Calculated properties

trigonal B₄C₃ScZr₄ in P3̄m1, trigonal / PBEsol / V/N 11.4 A^3/atom